Calculated properties

a Si dangling bond (backed by three Si) with added SH near the interface of HfO2 on Si(001), 0.6 Å into the Si from interface 1, the upper (001) face of Si against HfO2 by DFT-r2SCAN (remark: one site in one model; shallow levels aren't counted; a lower structure may be missing) → stable charge q for EV ≤ EF ≤ EC of Si 0.00 e
two-atom system of uncharged Al and Ca in free space, energies in the center-of-mass system, classical scattering by the repulsive branch of the lowest state identified by scalar-relativistic CCSD(T) (remark: not checked against measurements) → MTCS at 100 eV 3.37 Å², MTCS at 300 eV 1.75 Å², MTCS at 1000 eV 0.757 Å²
cleavage of the Ge–O bond by HF in water for the Ge(OH)₃-OGe(OH)₃ cluster model of GeO₂, 3 additional explicit water molecules, 1 M etchant, associative mechanism by ωB97M-V/C-PCM//B3LYP-D4 (remark: this method missed its lab check; the change with temperature is unreliable) → log10 of the Eyring rate constant per bond (s⁻¹) at 80 °C and 1 M etchant 6.0
hydrogenated amorphous silicon carbon nitride (SiCN:H) with 39 at.% H (model composition Si₃₆N₂₂C₂₈H₅₄), reaction Si-N + NH3 → Si-NH2 + H-N of one molecule with one Si-N bond, at one 1.77 Å bond picked as typical, with the attacked Si bonded to 1 N and 3 C, and the leaving N to 3 Si at angles of 113° and 119° to the bond, before the molecule comes by r2SCAN+rVV10 (remark: the glass is a bond-switching model) → partial charge of the attacked silicon from Bader analysis 2.87 e, Bader charge on the leaving N atom -2.33 e
an adatom of Se on free-standing monolayer GeSe (puckered) by DFT-HSE06 (remark: not checked against measurements) → E_form of the neutral state, Se-rich limit (μ_Se = bulk Se) 0.20 eV, neutral-state formation energy at the Ge-rich chemical potential limit 0.56 eV, neutral-state formation energy at the Se-rich chemical potential limit 0.20 eV
(010)-oriented α-MoO₃ with 10.8 HF/nm² adsorbed on a previously adsorbate-free surface, removal of one surface atom as H2O(g), surface area of 1.29 nm² per cell by rev-vdW-DF2//r2SCAN+rVV10 (remark: not checked against measurements; a rebuilt layer, which a real surface needn't reach; an upper bound; the slab may be too thin) → removal energy at the easiest site found, with any ligands taken from the surface 0.77 eV
zinc blende Ge₀.₅Si₀.₅, Ga at the Ge position (Ga_Ge), atoms exchanged with reservoirs of the pure elements by rev-vdW-DF2 with HSE06 band edges (remark: not checked against measurements) → E_form (EF at midgap) 0.20 eV, thermodynamically stable charge state at EF = E_VBM + Eg/2 -1 e
gaseous SiCl3(NH3)⁺, singlet, cation of: amminetrichlorosilicon by ωB97X-D3(BJ) → energy of zero-point vibrations 1.271 eV, min. harmonic vib. freq. 155 cm-1, highest harmonic vibrational frequency 3511 cm-1
Ag₂SrGe₂ [I4/mmm], structure optimized with r2SCAN by r2SCAN + Boltzmann transport with a constant relaxation time (remark: this method missed its lab check on Hall coefficients for a constant mean free path; a component's sign depends on the scattering that is assumed) → ordinary low-field Hall coefficient RH for B ∥ a at 295 K (negative for electrons) -0.826 ×10⁻¹⁰ m³/C, low-field ordinary Hall coefficient RH at 295 K for B ∥ c -0.758 ×10⁻¹⁰ m³/C, low-field ordinary Hall constant at 295 K, averaged over field directions (positive if hole-like) -0.804 ×10⁻¹⁰ m³/C
Rh [Fm3̄m], free-standing [110] NW (diameter 0.81 nm), 10-atom repeat unit, axial transport at 300 K by PBEsol on rescaled r2SCAN geometries (remark: not checked against measurements; functionals differ widely on its moments) → ballistic Landauer conductance 11.5 G₀, conductance per unit cross-section in the ballistic limit 1.76 ×10¹⁵ S/m², bulk-normalized ballistic conductance per area 0.757, conductivity ratio σ/σ_bulk assuming equal, constant relaxation times 0.410, majority-spin fraction of the ballistic conductance 50 %
fluorine adatom on the aluminum-terminated Al₃Ta(110) surface by r2SCAN+rVV10//rev-vdW-DF2 (remark: the same calculation in rev-vdW-DF2 missed its lab check on binding energies) → ΔG_ads (harmonic approximation, 200 °C, 10 Pa) -4.41 eV, ΔG_ads (harmonic approximation, 300 °C, 10 Pa) -4.20 eV, ΔG_ads (harmonic approximation, 400 °C, 10 Pa) -3.99 eV
gaseous TaH2, name: tantalum dihydride by r2SCAN-D4//ωB97X-D3(BJ) (remark: not checked against measurements; a ground state's spin is unsure) → IP_vert 7.59 eV, AIE 7.48 eV, electron affinity E(optimized neutral) − E(optimized anion) 0.77 eV
free-standing (112)-oriented anatase TiO₂ film (I41/amd, 6 cation layers thick), NH-for-O exchange at a coverage of 1 per 29 Å² on each surface by HSE06 on r2SCAN+rVV10 geometries (remark: not checked against measurements; sensitive to the arrangement of H) → absolute difference in E_vac between the top and bottom surfaces 0.01 eV, ionisation energy minus that of the adsorbate-free film (taken from the bulk valence band edge, mean of both sides) -1.00 eV
bare Ru(0001), HfCl4 adsorbed on a full inhibitor layer of ethanethiol (bound by EtSH → C2H5S* + ½ H2; 6.3 per nm²), 1.57 nm² cell by rev-vdW-DF2//r2SCAN+rVV10 (remark: not checked against measurements) → adsorption energy for molecular (undissociated) adsorption, negative if favorable -0.27 eV
SiO2 on relaxed Si0.5Ge0.5(001), Ge atom (bonded to 2 Si at 2.39 to 2.46 Å and 1 Ge at 2.53 Å; 0.0 Å from the defect's centre; 0.3 Å into the Si0.5Ge0.5 from the interface) at a Ge dangling bond (backed by two Si and one Ge) (charge -1; 0.3 Å into the Si0.5Ge0.5 from the interface) in a stack by HSE06 ΔSCF (remark: atoms' shifts narrowly missed their lab check; one small model of the interface; the alloy is an ordered stand-in) → Ge 2p core-level shift relative to the same atom in the defect-free structure -1.52 eV
amorphous indium gallium oxide with an atomic In:Ga ratio of 1:2, Ga atom (bonded to 4 O; 3.71 Å from the defect) at interstitial H (charge -1; as H on metal; nearest metals In at 1.8 Å, Ga at 1.9 Å, Ga at 3.2 Å, In at 3.3 Å and Ga at 3.7 Å) by HSE06 on r2SCAN geometries (remark: such values missed their lab check; a learned potential made the glass; usually not the lowest form at this charge) → ⁷¹Ga quadrupolar coupling constant C_Q 21.7 MHz
the reaction HF* + O* → OH* + F* on Cu(111) by harmonic transition-state theory on optB88-vdW//rev-vdW-DF2 (remark: the same calculation in rev-vdW-DF2 missed its lab check on barriers; a lower minimum lies just before the saddle) → log10 of the forward reaction rate per site in s⁻¹ at unit coverages and 200 °C 13.0, log10 of the forward reaction rate per site in s⁻¹ at unit coverages and 300 °C 13.1, log10 of the forward reaction rate per site in s⁻¹ at unit coverages and 400 °C 13.0
substitutional nitrogen impurity (N_O) in amorphous In-Ga-Zn-O of composition In:Ga:Zn = 2:1:2, O site, defect-free cell: d(O–Zn) = 1.88 Å, d(O–Ga) = 2.07 Å, d(O–In) = 2.16, 2.34 Å by DFT-HSE06 (remark: a learned potential made the glass; not checked against measurements, and a related check on crystals missed; a single hole may be bound too weakly; one site in one model) → trap depth Ec − Et (+/0) 0.63 eV, trap depth Ec − Et (0/-) 0.79 eV, trap level Et − Ev (+/0) 1.62 eV, trap level Et − Ev (0/-) 1.47 eV
amorphous phase of In-Ga-Zn-O with 2:1:1 cation stoichiometry, O atom (neighbours Ga at 1.82 Å (which has 4 O), In at 2.12 Å (6 O), Zn at 2.14 Å (5 O); 3.02 Å from the defect) at an O vacancy holding one H (charge +1; as H on metal; the missing O was bonded to 2 In and 1 Ga; nearest metals In at 2.1 Å, In at 2.1 Å, Ga at 2.8 Å, Zn at 3.7 Å and Ga at 3.9 Å) by LAK ΔSCF on r2SCAN geometries (remark: not checked against measurements; a learned potential made the glass; includes a lasting rearrangement of the glass; without the cell's charged background, about 0.2 eV higher per unit of positive charge) → O 1s chemical shift in binding energy, referenced to the average of all O sites in the defect-free film -0.51 eV
gaseous AsH2(iPr), name: isopropylarsine by ωB97X-D3(BJ) → center–ligand internuclear distance R(As–H) 1.522 Å, center–ligand internuclear distance R(As–C) 1.974 Å, θ_min(C–As–H) 96 °, max. bond angle C-As-H 97 °, angle H-As-H 93 °
α-cristobalite SiO₂ (101) with silanol number αOH = 4.9 nm⁻² (single silanols), N atom (in C4H11NSi; bonded to 2 C and Si; accepting an H bond from O) of the adsorbed product of the step O-SiMe2(NMe2)* + H → O-SiMe(NMe2)(CH2)* + H2 (earlier: SiMe2(NMe2)2 binds at O-H and loses NMe2 as HNMe2), surface concentration Γ = 0.61 nm⁻² by r2SCAN ΔSCF on r2SCAN+rVV10 geometries (remark: not checked against measurements; the product may have lower forms) → N 1s BE shift referenced to N attached to 2 C and one Si in BDMADMS vapor 0.90 eV, initial-state contribution to the N 1s core-level shift relative to N bonded to 2 C and Si in gas-phase SiMe2(NMe2)2 1.61 eV, final-state contribution to the N 1s binding-energy shift relative to N bonded to 2 C and Si in gas-phase SiMe2(NMe2)2 -0.71 eV
ordered Hf₀.₅Zr₀.₅O₂ [Pc], H interstitial next to Y at the Zr position (Hᵢ–Y_Zr), polar orthorhombic phase, Hf and Zr in alternate (001) planes, charge 0, C1 symmetry, local vibrational mode: the 3rd highest of 3, a bend or wag of H across its bond to O by PBEsol at r2SCAN's lattice (remark: may lie within the host's longitudinal optical band) → harmonic wavenumber 814 cm-1
e + MnO₂F → F + MnO₂+ + 2e (dissociative ionization, gas phase) by ωB97M-V//ωB97X-D3(BJ) (remark: not checked against measurements; the double hybrid and the other functionals disagree; a ground state's spin is unsure) → thermodynamic threshold energy at 0 K 14.55 eV
ion-pair production in the gas phase (e + BBr₃(CO) → BBr₂(CO)⁺ + Br⁻ + e) by B2GP-PLYP-D3(BJ)//ωB97X-D3(BJ) (remark: not checked against measurements) → thermodynamic threshold energy at 0 K 7.26 eV